Simulation summary

compound	space group	case	method	remark	net moment [μB/atom]
ZrVN$_2$	P4/mmm	on the lattice of ZrNbN2	DFT-r2SCAN	doubtful	0.6
EuCuP	P63/mmc	-	DFT (LDA)	-	2.3
NbMnFe$_4$	P6$_3$mc	-	DFT-PBE	-	1.5
Cr$_2$ZrCN$_2$	I4mm	-3.6% biaxial strain in the (001) plane, other dimensions held	DFT-r2SCAN	-	0.8
MnFeTi4O8	F-43m	-	DFT-PBEsol	-	0.5
Na$_5$VO$_4$	Pmmn	-	PBE+U	-	0.2
Mn2In2Al	Cmce	-	DFT-PBE	-	1.0
CoAg	P-6m2	-	DFT-r2SCAN	-	0.9
TiCu	P6$_3$/mmc	-	rVV10	-	0.4
CuFePt$_2$F$_{12}$	P-1	-	DFT-r2SCAN	-	0.3
Nb$_2$TiCrN$_4$	P2/m	on the lattice of Hf2TiCrN4	DFT-PBEsol	-	0.0
MgCuSnGeO$_6$	R3	-	DFT-PBEsol	-	0.1